Computed values

Q: What does DFT-HSE06 give for NaAgF2 (P21/m)?
A: The computed band gap is 2.62 eV.

Task: estimate the DFT-PBEsol result for AuInTe2 (P1) (ε_biax = -0.8% in the (001) plane) (remark: doubtful).
Answer: ⟨ε∞⟩ 16.46 and direction-averaged n(0) 4.058
Measurements on AuInTe2 (chalcopyrite, I-42d) find a refractive index of 3.3 (film, at 650 nm).

Task: estimate the r2SCAN+rVV10 result for Mg3Y6Cu2Ni (Cmmm).
Answer: computed band gap 0.00 eV

Task: estimate the DFT-PBEsol result for SrHg2In2 (I4/mmm).
Answer: density of electronic states g(E) within roughly 0.2 eV on either side of the Fermi level 0.367 states/eV per atom

Q: What does DFT-HSE06 give for MgNi2AuN (P4/mmm)?
A: The density of electronic states g(E) within roughly 0.2 eV on either side of the Fermi level is 0.387 states/eV per atom.

Task: estimate the DFT (LDA) result for AlSCl (P21/m).
Answer: computed Eg (direct) 3.909 eV

Q: What does SCAN give for W4SiC2P (P-6m2) (in the unit cell of Nb4SiC2P)?
A: The density of electronic states g(E) within roughly 0.2 eV on either side of the Fermi level is 0.517 states/eV per atom.

Task: estimate the DFT-r2SCAN result for Nb3Co2Cu (P-3m1) (+1% [11-20] uniaxial strain).
Answer: density of electronic states g(E) within roughly 0.2 eV on either side of the Fermi level 0.821 states/eV per atom, energy relative to the unstrained structure 0.920 meV atom⁻¹ and uniaxial stress σ (positive in tension) 1.992 GPa